* Ba3Au2Sn4 (space group No. 12): r²SCAN interband ε2 averaged over 800–2500 nm 21
* ScIrAu2 (space group No. 123): r²SCAN calculated energy gap including spin-orbit interaction 0.00 eV
* Sr2PdZn6 (space group No. 164): r²SCAN interband imaginary permittivity ε″ at 3 eV 6.8, interband imaginary permittivity ε″ at 5 eV 3.6
* Na3Tl3GeI8 (space group R-3m): r2SCAN+rVV10 closest Ge–I contact distance 3.05 Å, closest Na–I contact distance 3.18 Å, closest Tl–I contact distance 3.46 Å
* Na2LiBe2F7 (space group P-421m): r²SCAN electron mass m* in the basal (ab) plane 0.63 m_e, electron effective mass me* along the c direction 0.66 m_e
* Fr2AgAsBr6 (space group No. 225): r²SCAN r2SCAN band gap without spin-orbit coupling 0.95 eV
* FeMoO4F (space group P4/nmm): r2SCAN+U K/μ 2.18, longitudinal acoustic velocity 6.28 km/s, S-wave velocity VS 3.35 km/s, Debye velocity 3.74 km/s, Debye temperature θD 467 K, lower limit of lattice thermal conductivity 1.3 W/mK
* Tl4BrCl3 (space group No. 47): HSE calculated band gap 2.5 eV
* Y2Ir4InSn3 (space group No. 115), 193Ir Mössbauer spectrum: r²SCAN mean isomer shift δ with respect to metallic iridium -0.26 mm/s
* CsFe(HPO4)F2 (space group C2221): r2SCAN+U convex hull distance ΔE_hull 0.0 meV/atom, crystallographic density Dx 3.75 g cm⁻³
* C12H12ClCuN4O4S4 (space group No. 2): r2SCAN+rVV10 atomic volume 12 A^3/atom
* SnAsI5 (space group No. 2): r2SCAN+rVV10 closest As–I contact distance 2.59 Å, closest Sn–I contact distance 2.95 Å
* NaNiPaSe3 (space group Cmcm): r²SCAN E_form -1.3 eV/atom
* Al2SiO (space group No. 122): r²SCAN (remark: elastically unstable) crystallographic density Dx 2.63 g cm⁻³
* RbMnVI6 (space group No. 5): r2SCAN+U+rVV10 effective mass of holes in the b direction 1.6 m_e, effective hole mass along a direction tilted 2° from the normal to the b–c plane 3.1 m_e, effective mass of holes at 2° to the c-axis 30 m_e
* MgIr2Sn (space group No. 123): r²SCAN color coordinate L* 75, CIELAB a* 0.00, yellowness (b*) 3, CIE 1976 a,b chroma 3
* MgCo8 (space group No. 139): r²SCAN interband imaginary permittivity ε″ at 3 eV 14, interband imaginary permittivity ε″ at 5 eV 4.9
* V2Co3Ir3 (space group No. 47): r²SCAN slope of ln(magnetic moment) vs. ln(volume) 4.63, bulk modulus under hydrostatic loading 242 GPa
* Pt6CuZn5 (space group No. 71): r²SCAN plasma frequency 6.45 eV, rms electron group velocity at EF 9.66 ×10⁵ m/s, λ × ρ0 12.0 ×10⁻¹⁶ Ω m², lowest plasma frequency ωp 5.80 eV, largest principal value of ωp 7.54 eV, best-axis ρλ 9.24 ×10⁻¹⁶ Ω m²
* Cs2KTlF6 (space group No. 12): r²SCAN calculated direct band gap with SOC 4.75 eV
* TiCu4ZnIn2 (space group P4/mmm): r²SCAN Cu quadrupolar coupling constant CQ (absolute value) 5.42 MHz, highest zero-field quadrupole resonance frequency of the Cu nuclei 2.71 MHz, electric field gradient (EFG) Vzz at zinc nuclei 2.25 ×10²¹ V/m², EFG asymmetry (Zn) 0.00, Zn quadrupolar coupling constant CQ (absolute value) 6.63 MHz, highest zero-field quadrupole resonance frequency of the Zn nuclei 1.99 MHz
* NaAg2InCl6 (space group R3): r2SCAN+rVV10 E_form -1.3 eV/atom
* IrAsTe (space group P21/c): r2SCAN shifted to the HSE06 gap refractive index extrapolated to infinite wavelength 3.96, high-frequency relative permittivity 15.7, refractive index n (λ = 589 nm) 5.24, optical anisotropy Δn in the long-wavelength limit 0.184, birefringence Δn at 589 nm 0.636, direct absorption onset at α = 1 μm⁻¹ 1.81 eV
* Fe4CoPt3 (space group I4/mmm): r²SCAN reflectivity for light of wavelength 450 nm 59 %, reflectivity for light of wavelength 550 nm 59 %, reflectivity for light of wavelength 633 nm 58 %, reflectivity for light of wavelength 650 nm 57 %
* Sc3CuGa2 (space group No. 164): r²SCAN worst-axis ρ0λ 25.1 ×10⁻¹⁶ Ω m²
* LiHoZrS4 (space group No. 74): r2SCAN shifted to the HSE06 gap (remark: 4f levels left out) calculated E_onset − Eg 0.24 eV, direct absorption onset at α = 10 μm⁻¹ 2.99 eV, optical absorption coefficient for vertical transitions at a wavelength of 589 nm 0.39 per μm, theoretical maximum power conversion efficiency of a 0.5 μm thick solar cell from direct absorption 16.6 %
* AgCoSe2 (space group No. 11): r²SCAN reflectance dip wavelength 450 nm, R at the reflectance dip 37 %
* RbY(NH2)4 (space group No. 15): r²SCAN conduction-band density-of-states effective mass 0.48 m_e, effective DOS Nc (T = 300 K) 8.4e+18 cm^-3, CB1–CB2 separation 1.40 eV, hole effective mass 6.3 m_e, density of states effective mass of holes 13 m_e, effective DOS Nv (T = 300 K) 1.2e+21 cm^-3
* TcCl2F5 (space group No. 2): r2SCAN+rVV10 magnetic moment per atom 0.0 Bohr magnetons per atom
* KNaV2O6 (space group No. 15): r²SCAN band gap pressure coefficient -0.6 meV/GPa, calculated band gap volume deformation potential 0.02 eV, calculated dE_g^dir/d ln V -0.07 eV, bulk modulus under hydrostatic loading 37.9 GPa
* BaCu2Zn (space group No. 59): r²SCAN density of states at the Fermi level 0.58 per eV per atom
* SrFe3(CO3)4 (space group No. 146): r2SCAN+U Bader partial charge averaged over Sr sites 1.68 e, Bader partial charge averaged over Fe sites 1.57 e, Bader partial charge averaged over C sites 2.38 e, Bader partial charge averaged over O sites -1.32 e